| compound | case | theory | remark | quadrupole coupling C_Q of ¹⁷O [MHz] | field-gradient asymmetry η |
|---|---|---|---|---|---|
| amorphous oxide with a metal composition of In:Ga:Zn = 4:1:1 | O atom (bonded to 2 In and 1 Ga; to 2 In, 1 Ga and 1 Zn without the defect; 2.61 Å from the defect) at an O vacancy with one H 3.6 Å away (charge -1; as H on metal; the missing O was bonded to 2 In, 1 Ga and 1 Zn; the metals nearest to the vacant site are Zn at 1.8 Å, In at 1.8 Å, Zn at 2.5 Å, In at 2.7 Å and In at 3.5 Å) | r²SCAN | such values missed their lab check; a learned potential made the glass; it may ionize in a larger cell; metals trap two of the electrons, and in HSE06 such forms are almost never as stable as charge +1 | 4.85 | 0.74 |